DFT results

Formula; Space group; Case; Functional; Remark; Directional harmonic mean hole mass ⟨1/m_h*⟩⁻¹ [m_0]
hexagonal Li₂CO₃; P6₃/mmc; -; GGA-PBE; doubtful; 1.570
monoclinic Pb₈S₃Se₅; Pm; +1.6% biaxial (001) strain at constant perpendicular cell length; optB88-vdW; -; 0.163
trigonal Ga₅AlN₆; P3m1; -; r²SCAN+rVV10; -; 0.550
GeF2; Pnma; +3% uniaxial strain along [010]; DFT-LDA; doubtful; 5.453
tetragonal Tl₂SnPbI₆; P4/mmm; -; PW91; -; 0.046
trigonal YScAlN₃; P3m1; -; GGA-PBEsol; doubtful: the gap is so narrow that the bands may be inverted; 0.421
NaBiTi2O6; P4mm; -; GGA-PBEsol; doubtful: it relaxed to a cell whose proportions differ from the given one's by over 8%; 1.539
orthorhombic LaNbO₄; Pmc2₁; -; r2SCAN meta-GGA; -; 1.337